Calculated properties

The recoil ejection of MoCl from the surface of monolayer MoS2 with an areal density of 1.4 nm⁻² of Cl substituted on the S sublattice (E_kick = 15.32 eV away from the surface along its normal, on MoCl as a whole incl. bridging ligands, single run, 5 Mo-S and 2 Cl-Mo anchoring bonds, Mo 1.77 Å below the topmost atom, 1.40 nm² cell, 0 K) was studied in r2SCAN molecular dynamics, where its outward normal displacement Δz of MoCl at 119.5 fs equals 3.55 angstrom, its outward normal displacement Δz of MoCl at 145.48 fs equals 4.08 angstrom, its outward normal displacement Δz of MoCl at 170.59 fs equals 4.51 angstrom, its outward normal displacement Δz of MoCl at 203.83 fs equals 5.01 angstrom, its outward normal displacement Δz of MoCl at 242.3 fs equals 5.50 angstrom and its outward normal displacement Δz of MoCl at 289.01 fs equals 6.02 angstrom.